| Crystal | Method | Remark | Result |
|---|---|---|---|
| amorphous zinc zirconium tin oxide (Zr/(Zn+Zr+Sn) = 0.2, Sn/(Zn+Zr+Sn) = 0.16) | r2SCAN with HSE06's shift | a learned potential made the glass | refractive index at a wavelength of 633 nm 2.061 |
| amorphous Ge–Se (41 at.% Ge and 59 at.% Se) | r²SCAN | a learned potential made the glass | static dielectric constant 13.6 |
| amorphous Ge27Si20Te53 | HSE | a learned potential made the glass | calculated electronic band gap ignoring tail states 1.44 eV |
| amorphous hafnium yttrium oxide (Y/(Hf+Y) = 0.3) | r²SCAN | a learned potential made the glass | static dielectric constant 19.1 |
| amorphous IZO (Zn:In = 62:38) | r2SCAN+rVV10 | a learned potential made the glass | mass density ρ_m 6.134 g/cm3; modulus of elasticity 97.2 GPa; mean coordination of the cations 4.62; average bond length 2.059 Å; energy of formation from the elements -1.63 eV/atom |
| amorphous hafnium tantalum oxide (Ta/(Hf+Ta) = 0.36) | r2SCAN with HSE06's shift | a learned potential made the glass | calculated optical gap E_opt from Tauc extrapolation 4.73 eV; refractive index at a wavelength of 633 nm 2.134 |
| amorphous tin gallium zinc oxide (Ga/(Sn+Ga+Zn) = 0.33, Zn/(Sn+Ga+Zn) = 0.1) | r2SCAN with HSE06's shift | a learned potential made the glass | refractive index at a wavelength of 633 nm 2.026 |
| amorphous lanthanum aluminum tellurium oxide (Te/(La+Al+Te) = 0.34, Al/(La+Al+Te) = 0.08) | r2SCAN with HSE06's shift | a learned potential made the glass | calculated optical gap E_opt from Tauc extrapolation 3.82 eV; refractive index at a wavelength of 633 nm 2.032 |